DFT results

| formula | space group | theory | result |
|---|---|---|---|
| In$_3$AlP$_2$As$_2$ | Pm | PBEsol | ρ 4.771 g/cm3; avg. NN distance r$_{NN}$ 2.502 Å; unit-cell edge length a 7.186 Å; lattice constant b 4.154 Å; lattice parameter c 7.209 Å; lattice parameter β (conventional cell) 109.4 deg |
| Mo$_3$SiO$_4$ | Imm2 | PBEsol | ρ 7.252 g/cm3; avg. NN distance r$_{NN}$ 2.150 Å; unit-cell edge length a 2.691 Å; lattice constant b 13.54 Å; lattice parameter c 4.775 Å; mean radius of the first coordination shell around the molybdenum site 2.154 Å |